First-principles data

a-GaZnO (Ga:Zn = 1:1), Ga atom (bonded to 4 O at 1.82 to 1.90 Å) (the lower in coupling of 2 such), pristine, quenched model 7 by DFT-r2SCAN (remark: such values missed their lab check; a learned potential made the glass) -> NQCC C_Q for Ga-71 21.8 MHz, quadrupolar asymmetry 0.61
amorphous In-Ga-Zn oxide (In:Ga:Zn = 10:1:1), Ga atom (bonded to 5 O at 1.81 to 2.07 Å), defect-free, quenched sample 5 by HSE06 on r²SCAN geometries (remark: such values missed their lab check; a learned potential made the glass) -> NQCC C_Q for Ga-71 -17.5 MHz
amorphous In-Ga-Zn oxide (In:Ga:Zn = 1:1:2), Ga atom (neighbours O at 1.83, 1.86 and 1.88 Å; H at 1.61 Å; nearest metal Ga at 3.05 Å; 1.61 Å from the defect) at an O vacancy holding two H (charge 0; as two H on metals; the missing O was bonded to 1 Ga and 2 Zn; nearest metals Ga at 1.9 Å, Zn at 1.9 Å, Zn at 2.1 Å, Zn at 3.1 Å and Ga at 3.3 Å) by LAK on r²SCAN geometries (remark: such values missed their lab check; a learned potential made the glass) -> NQCC C_Q for Ga-71 -18.9 MHz, quadrupolar asymmetry 0.53
amorphous In-Ga-Zn-O (In:Ga:Zn = 2:3:1), Ga atom (bonded to 4 O; 2.29 Å from the defect) at interstitial H (charge -1; as a hydroxyl; nearest metals Ga at 2.3 Å, Ga at 2.3 Å, Ga at 2.7 Å, In at 2.8 Å and In at 2.9 Å) by HSE06 on r²SCAN geometries (remark: such values missed their lab check; a learned potential made the glass; metals trap two of the electrons, and in HSE06 such forms are almost never as stable as charge +1) -> NQCC C_Q for Ga-71 18.8 MHz